First-principles data

Crystal & Symmetry & System & Functional & E$_{form}$ [eV/atom] \\
\hline
trigonal Hg$_3$Ga$_2$S$_6$ & P3$_1$, #144 & spin polarization neglected & DFT-r2SCAN & -0.49 \\